DFT results

When a copper substitutional on aluminum in rhombohedral LAO (net spin 1 μB at charge -1 and 0 μB at charge -2) is calculated with hybrid DFT (HSE06) (remark: such values missed their lab check), the emission FWHM at 0 K for hole capture in charge state -2 is 0.50 eV.
We ran DFT (r2SCAN) on an In atom (bonded to 4 O; 1.82 Å from the defect) at an O vacancy with one H 3.2 Å away (charge -1; as H on metal; the missing O was bonded to 3 In and 1 Ga; the metals nearest to the vacant site are Ga at 1.7 Å, In at 1.8 Å, In at 2.5 Å, Ga at 3.6 Å and Ga at 3.7 Å) in amorphous InGaO_x (In/Ga = 1/1) (remark: not checked against measurements; a learned potential made the glass; metals trap two of the electrons, and in HSE06 such forms are almost never as stable as charge +1; without the cell's charged background, about 0.2 eV higher per unit of positive charge; with the core hole its sign may differ) and found that its ΔE_B(In 1s, initial state) with respect to the pristine-film In average is -0.23 eV and its defect-induced initial-state shift in the In 1s binding energy of the same atom is -0.45 eV.
We ran HSE06-D3(BJ)//r²SCAN+rVV10 on the reaction OH* + H2S → SH* + H2O (surface group's replacement) on hydroxylated wurtzite ZnO(0001) surface with a bridging OH density of 5.6 nm⁻² (1.08 nm² cell) (remark: not checked against measurements; the polar slab has an unscreened field; the product isn't quite the equation's) and found that its reaction energy excluding product desorption (separated reactants to adsorbed products) is -1.99 eV.
When the reaction SiH3N(CH3)2* → N(CH3)2* + SiH3* on Si-terminated MnP-type RhSi(011) (axes b < a < c) precovered with 3.8 PF3 per nm² (1.58 nm² cell) is calculated with harmonic transition-state theory on optB88-vdW//rev-vdW-DF2 (remark: the same calculation in rev-vdW-DF2 missed its lab check on clean surfaces' barriers; the barrier may be far too high, as the path may not begin at the reactant's lowest pose; only an estimate, as no saddle converged; may be too fast, as any rise to the separated fragments isn't counted), the log10 of the probability of reaction per impinging gas molecule at 300 °C, provided the layer does not block it is -2.3.